First-principles data

r2SCAN+rVV10 predicts that Ag5Hf2F13 in P-1 has a formation energy per atom of -2.66 eV per atom.
r²SCAN predicts that rhombohedral LiMgScTeO6 in R3, no. 146 has a formation energy per atom of -2.42 eV per atom.
r2SCAN+rVV10 predicts that orthorhombic Ti3Sn3Os2O16 in Pmm2, no. 25 has a formation energy per atom of -2.23 eV per atom.
r²SCAN predicts that Chevrel-phase SnMo6S8 has a formation energy per atom of -0.75 eV per atom.